Computed values

| formula | symmetry | system | theory | remark | result |
|---|---|---|---|---|---|
| CoFe5 | Amm2 | - | hybrid DFT (HSE06) | - | electronic density of states near the Fermi level (within about 0.2 eV) 0.438 states/eV per atom; DOS spin polarization near EF -55.19 %; highest spin magnetic moment among all atomic sites 2.962 Bohr magnetons |
| Ce₂O₂Cl₅ | No. 65 | -0.75% biaxial strain in the (010) plane | DFT (PBEsol) | doubtful | electronic density of states near the Fermi level (within about 0.2 eV) 0.673 states/eV per atom |